Within PBE, La2Ir3Al in R-3m is found to have a formation energy of -0.79 eV/atom.